## gaseous IrF3Cl, name: chlorotrifluoroiridium
ωB97M-V//ωB97X-D3(BJ) results
Ir 5d AO contribution to the excess-electron MO (optimized anion): 69 %
Cl 3p AO contribution to the excess-electron MO (optimized anion): 19 %
F 2p AO contribution to the excess-electron MO (optimized anion): 11 %
root-mean-square radius of the excess electron's orbital at the optimized anion geometry: 1.6 Å

## gaseous IrOBr, name: bromooxoiridium
ωB97M-V//ωB97X-D3(BJ) results
remark: a ground state's spin is unsure
Ir 5d AO contribution to the excess-electron MO (optimized anion): 57 %
O 2p AO contribution to the excess-electron MO (optimized anion): 28 %
Br 4p AO contribution to the excess-electron MO (optimized anion): 6 %
Ir 6s AO contribution to the excess-electron MO (optimized anion): 6 %
root-mean-square radius of the excess electron's orbital at the optimized anion geometry: 1.6 Å

## gaseous IrOBr3, name: tribromooxoiridium
ωB97M-V//ωB97X-D3(BJ) results
Ir 5d AO contribution to the excess-electron MO (optimized anion): 44 %
O 2p AO contribution to the excess-electron MO (optimized anion): 40 %
Br 4p AO contribution to the excess-electron MO (optimized anion): 15 %
root-mean-square radius of the excess electron's orbital at the optimized anion geometry: 1.6 Å

## gaseous Ir(thd), name: (2,2,6,6-tetramethyl-3,5-heptanedionato)iridium
ωB97M-V//ωB97X-D3(BJ) results
remark: a ground state's spin is unsure
Ir 5d AO contribution to the excess-electron MO (optimized anion): 60 %
Ir 6s AO contribution to the excess-electron MO (optimized anion): 19 %
O 2p AO contribution to the excess-electron MO (optimized anion): 10 %
proportion of the additional electron's orbital in the relaxed negative ion not described by the free atoms' occupied shells: 8 %
root-mean-square radius of the excess electron's orbital at the optimized anion geometry: 1.6 Å

## gaseous Ir(SiH3)(CO), name: carbonyl(silyl)iridium
ωB97M-V//ωB97X-D3(BJ) results
Ir 5d AO contribution to the excess-electron MO (optimized anion): 54 %
Ir 6s AO contribution to the excess-electron MO (optimized anion): 41 %
root-mean-square radius of the excess electron's orbital at the optimized anion geometry: 1.5 Å

## gaseous Ir(NMe2)3, name: tris(dimethylamido)iridium
ωB97M-V//ωB97X-D3(BJ) results
Ir 5d AO contribution to the excess-electron MO (optimized anion): 51 %
N 2p AO contribution to the excess-electron MO (optimized anion): 24 %
H 1s AO contribution to the excess-electron MO (optimized anion): 7 %
Ir 6s AO contribution to the excess-electron MO (optimized anion): 6 %
N 2s AO contribution to the excess-electron MO (optimized anion): 6 %
proportion of the additional electron's orbital in the relaxed negative ion not described by the free atoms' occupied shells: 4 %

## gaseous IrCl3(OH), name: trichloro(hydroxo)iridium
ωB97M-V//ωB97X-D3(BJ) results
Ir 5d AO contribution to the excess-electron MO (optimized anion): 66 %
Cl 3p AO contribution to the excess-electron MO (optimized anion): 29 %
root-mean-square radius of the excess electron's orbital at the optimized anion geometry: 1.7 Å

## gaseous IrH2Cl2, name: dichlorodihydridoiridium
ωB97M-V//ωB97X-D3(BJ) results
Ir 5d AO contribution to the excess-electron MO (optimized anion): 72 %
Cl 3p AO contribution to the excess-electron MO (optimized anion): 27 %
root-mean-square radius of the excess electron's orbital at the optimized anion geometry: 1.7 Å

## gaseous Ir(acac)(CO), name: (acetylacetonato)(carbonyl)iridium
ωB97M-V//ωB97X-D3(BJ) results
Ir 5d AO contribution to the excess-electron MO (optimized anion): 60 %
Ir 6s AO contribution to the excess-electron MO (optimized anion): 34 %
root-mean-square radius of the excess electron's orbital at the optimized anion geometry: 1.5 Å

## gaseous Ir(CNMe), name: (methyl isocyanide)iridium
ωB97M-V//ωB97X-D3(BJ) results
Ir 5d AO contribution to the excess-electron MO (optimized anion): 98 %
root-mean-square radius of the excess electron's orbital at the optimized anion geometry: 1.1 Å

## gaseous Ir(hfac)(C2H4), name: (ethylene)(hexafluoroacetylacetonato)iridium
ωB97M-V//ωB97X-D3(BJ) results
Ir 5d AO contribution to the excess-electron MO (optimized anion): 77 %
Ir 6s AO contribution to the excess-electron MO (optimized anion): 14 %
C 2p AO contribution to the excess-electron MO (optimized anion): 6 %
root-mean-square radius of the excess electron's orbital at the optimized anion geometry: 1.4 Å

## gaseous Ir(NH2)2, name: diamidoiridium
ωB97M-V//ωB97X-D3(BJ) results
Ir 5d AO contribution to the excess-electron MO (optimized anion): 85 %
Ir 6s AO contribution to the excess-electron MO (optimized anion): 11 %
root-mean-square radius of the excess electron's orbital at the optimized anion geometry: 1.3 Å